crystal  space group  case  method  calculated smallest direct gap [eV]  relative energy E_rel (reference: I41md structure) [meV per atom]
Hf1 O4 Pt1  Cmmm, No. 65  Cmmm starting structure  HSE06+D3  2.208  -20.50